{"compound": "Pd2Co3La", "space_group": "Cmmm", "system": "-3% [010] uniaxial strain", "method": "MACE-MPA-0 (machine-learned potential)", "energy relative to the unstrained cell [meV/atom]": 5.817, "uniaxial stress, positive in tension [GPa]": -3.748}
{"compound": "TiSrF6", "space_group": "R-3m", "system": "-0.75% (0001) biaxial strain", "method": "SOGGA", "energy relative to the unstrained cell [meV/atom]": 0.995, "mean in-plane stress, positive in tension [GPa]": -1.080}
{"compound": "ZnN6", "space_group": "P2_1/c", "system": "+1.5% (100) biaxial strain", "method": "CHGNet 0.3.0+D3(BJ) (machine-learned potential)", "energy relative to the unstrained cell [meV/atom]": 2.143, "mean in-plane stress, positive in tension [GPa]": 0.319}
{"compound": "D022 Pd3Ta", "system": "+3.6% [100] uniaxial strain, lateral dimensions fixed", "method": "EAM (force field)", "energy relative to the unstrained cell [meV/atom]": 10.30, "uniaxial stress, positive in tension [GPa]": 5.153}
{"compound": "wolframite NbInO4", "system": "shear strain of +3% between the [100] and [010] directions", "method": "r2SCAN", "energy relative to the unstrained cell [meV/atom]": 2.034, "shear stress [GPa]": 1.803}
{"compound": "RbNa2SbO4", "space_group": "I-42m", "system": "+3% biaxial strain in the (001) plane", "method": "PBEsol", "energy relative to the unstrained cell [meV/atom]": 7.314, "mean in-plane stress, positive in tension [GPa]": 2.367}
{"compound": "WMoS4", "space_group": "P-6m2", "system": "+1.5% biaxial strain in the (0001) plane", "method": "GFN1-xTB (tight binding)", "remark": "doubtful: it relaxed to a cell whose proportions differ from the given one's by over 8%", "energy relative to the unstrained cell [meV/atom]": 5.100, "mean in-plane stress, positive in tension [GPa]": 3.053}
{"compound": "Al3NAs2", "space_group": "I-4m2", "system": "-1.5% [110] uniaxial strain", "method": "mBEEF", "energy relative to the unstrained cell [meV/atom]": 1.647, "uniaxial stress, positive in tension [GPa]": -1.927}
{"compound": "In2Zn2MgSe6", "space_group": "P1", "system": "-2% (100) biaxial strain", "method": "MACE-MPA-0 (machine-learned potential)", "energy relative to the unstrained cell [meV/atom]": 4.342, "mean in-plane stress, positive in tension [GPa]": -1.279}
{"compound": "AlGa2P2As", "space_group": "Imm2", "system": "ε_biax = +3% in the (010) plane, all other strains zero", "method": "r2SCAN", "energy relative to the unstrained cell [meV/atom]": 22.50, "mean in-plane stress, positive in tension [GPa]": 5.435}
{"compound": "PbO", "space_group": "Pnma", "system": "-3% biaxial strain in the (100) plane, other dimensions held", "method": "rVV10", "energy relative to the unstrained cell [meV/atom]": 9.874, "mean in-plane stress, positive in tension [GPa]": -3.020}
{"compound": "15R-SiC", "space_group": "R3m", "system": "-0.8% [11-20] uniaxial strain", "method": "Tersoff (force field)", "energy relative to the unstrained cell [meV/atom]": 0.938, "uniaxial stress, positive in tension [GPa]": -3.621}
{"compound": "Hf2Ge", "space_group": "I4/mcm", "system": "+0.5% [110] uniaxial strain", "method": "PET-MAD-S 1.6 (machine-learned potential)", "energy relative to the unstrained cell [meV/atom]": 0.242, "uniaxial stress, positive in tension [GPa]": 0.895}
{"compound": "Zn4OTe3", "space_group": "P-43m", "system": "+3% biaxial strain in the (001) plane", "method": "HSE06", "energy relative to the unstrained cell [meV/atom]": 9.783, "mean in-plane stress, positive in tension [GPa]": 2.135}
{"compound": "Ta6O", "space_group": "C2/m", "system": "+2.4% (001) biaxial strain", "method": "SevenNet-0 (machine-learned potential)", "energy relative to the unstrained cell [meV/atom]": 7.556, "mean in-plane stress, positive in tension [GPa]": 3.023}
{"compound": "Zn2Ag2Y", "space_group": "I4/mmm", "system": "-2.4% (110) biaxial strain", "method": "PET-OMat-S (machine-learned potential)", "energy relative to the unstrained cell [meV/atom]": 9.401, "mean in-plane stress, positive in tension [GPa]": -3.241}
{"compound": "gamma-InSe", "space_group": "R3m", "system": "+1.12% shear strain between [1-100] and [11-20]", "method": "PET-OMat-S+D3(BJ) (machine-learned potential)", "energy relative to the unstrained cell [meV/atom]": 0.205, "shear stress [GPa]": 0.216}
{"compound": "chalcopyrite ZnSiP2", "space_group": "I-42d", "system": "+1% biaxial strain in the (100) plane", "method": "PBEsol", "energy relative to the unstrained cell [meV/atom]": 1.513, "mean in-plane stress, positive in tension [GPa]": 1.463}
{"compound": "SnPb3STeSe2", "space_group": "Pmm2", "system": "+1% uniaxial strain along [100]", "method": "PET-OMat-S (machine-learned potential)", "energy relative to the unstrained cell [meV/atom]": 0.416, "uniaxial stress, positive in tension [GPa]": 0.426}
{"compound": "PbSnMg2S2Se2", "space_group": "Cm", "system": "-2% [001] uniaxial strain", "method": "PBEsol", "energy relative to the unstrained cell [meV/atom]": 1.353, "uniaxial stress, positive in tension [GPa]": -0.964}
{"compound": "tialite (TiAl2O5)", "system": "-2% [001] uniaxial strain", "method": "vdW-DF3-opt2", "energy relative to the unstrained cell [meV/atom]": 3.211, "uniaxial stress, positive in tension [GPa]": -5.042}
{"compound": "Ca4AsSeSCl", "space_group": "I-4m2", "system": "-0.5% [100] uniaxial strain", "method": "r2SCAN", "energy relative to the unstrained cell [meV/atom]": 0.221, "uniaxial stress, positive in tension [GPa]": -0.567}
{"compound": "Mn7Pd", "space_group": "Fm-3m", "system": "-2% (001) biaxial strain", "method": "r2SCAN", "remark": "doubtful", "energy relative to the unstrained cell [meV/atom]": -1.222, "mean in-plane stress, positive in tension [GPa]": 0.078}
{"compound": "Cu2YLaS4", "space_group": "P-3m1", "system": "ε_biax = +1.5% in the (11-20) plane, all other strains zero", "method": "optB88-vdW", "energy relative to the unstrained cell [meV/atom]": 5.969, "mean in-plane stress, positive in tension [GPa]": 2.201}
{"compound": "Ca3SrTe2S2", "space_group": "Cmmm", "system": "-1.5% (001) biaxial strain", "method": "r2SCAN", "energy relative to the unstrained cell [meV/atom]": 4.020, "mean in-plane stress, positive in tension [GPa]": -1.504}
{"compound": "Ga2Te5", "space_group": "I4/m", "system": "+2.4% (001) biaxial strain", "method": "WC", "energy relative to the unstrained cell [meV/atom]": 6.007, "mean in-plane stress, positive in tension [GPa]": 1.035}
{"compound": "ZnMg3O4", "space_group": "C2/m", "system": "ε_biax = +1.6% in the (010) plane, all other strains zero", "method": "PBEsol", "energy relative to the unstrained cell [meV/atom]": 5.257, "mean in-plane stress, positive in tension [GPa]": 6.073}
{"compound": "Al2BeTe3Se", "space_group": "P1", "system": "-3% [100] uniaxial strain", "method": "PET-MAD-S 1.6 (machine-learned potential)", "energy relative to the unstrained cell [meV/atom]": 3.344, "uniaxial stress, positive in tension [GPa]": -1.260}
{"compound": "HgCd2S2Te", "space_group": "Imm2", "system": "ε_biax = +3% in the (010) plane, all other strains zero", "method": "PBEsol", "energy relative to the unstrained cell [meV/atom]": 17.43, "mean in-plane stress, positive in tension [GPa]": 3.151}
{"compound": "fluorite CdF2", "space_group": "Fm-3m", "system": "-2.25% [111] uniaxial strain", "method": "PBEsol", "energy relative to the unstrained cell [meV/atom]": 1.341, "uniaxial stress, positive in tension [GPa]": -1.388}
{"compound": "LiF", "space_group": "Fm-3m", "system": "-0.8% (110) biaxial strain", "method": "PET-OMat-S (machine-learned potential)", "energy relative to the unstrained cell [meV/atom]": 0.449, "mean in-plane stress, positive in tension [GPa]": -1.105}
{"compound": "MoCo2", "space_group": "Immm", "system": "+3% biaxial strain in the (001) plane", "method": "PET-OMat-S (machine-learned potential)", "energy relative to the unstrained cell [meV/atom]": 27.09, "mean in-plane stress, positive in tension [GPa]": 11.33}